At the r²SCAN+rVV10 level, a CuBr(110) (F-43m)/LaAlO3(10-14) (R-3c) stack shows a work of separation per unit area of 0.993 J m⁻², a shortest interatomic distance across the interface of 1.86 Å and an interface dipole potential step ΔV of 1.07 eV.
According to r²SCAN+rVV10, C2/m CuAl(001) on F-43m BeTe(100) (remark: this method failed a lab check: work of separation) has a work of separation per unit area of 1.33 J m⁻².
According to r²SCAN+rVV10, Pm-3m LaZn(100) on Fm-3m SrO(100) (remark: this method failed a lab check: work of separation) has a work of separation per unit area of 1.43 J m⁻².
At the r²SCAN+rVV10 level, a SiO2(001) (P4_12_12)/Bi12GeO20(100) (I23) stack, lattice match 2 shows a work of separation per unit area of 0.776 J m⁻², a shortest interatomic distance across the interface of 1.63 Å and an interface dipole potential step ΔV of 0.839 eV.
According to r²SCAN+rVV10, Fm-3m Au(111) on P-3m1 MgCl2(0001) (remark: this method failed a lab check: work of separation) has a work of separation per unit area of 0.320 J m⁻².
According to r²SCAN+rVV10, a SnSe(010) (Cmcm)/Ca3BiN(100) (Pm-3m) stack has a work of separation per unit area of 0.983 J m⁻², a shortest interatomic distance across the interface of 2.07 Å and an interface dipole potential step ΔV of 1.56 eV.
According to r²SCAN+rVV10, a K2O(111) (Fm-3m)/Rb2S3(110) (Cmc2_1) stack has a work of separation per unit area of 0.224 J m⁻², a shortest interatomic distance across the interface of 2.75 Å and an interface dipole potential step ΔV of -0.539 eV.
According to r²SCAN+rVV10, a RbCl(100) (Fm-3m)/Ca4Sb2O(001) (I4/mmm) stack, lattice match 2 has a work of separation per unit area of 0.248 J m⁻², a shortest interatomic distance across the interface of 2.92 Å and an interface dipole potential step ΔV of -1.36 eV.